optB88-vdW predicts that the (11-20) surface of Cs4ZnAs2 in R-3m (15.4 Å film) has a conduction band minimum below the vacuum level of 1.49 eV.

r²SCAN predicts that a Ga3 N2 P1(100) slab in Imm2, orthorhombic (10.2 Å thick layer) has a conduction band minimum below the vacuum level of 3.81 eV.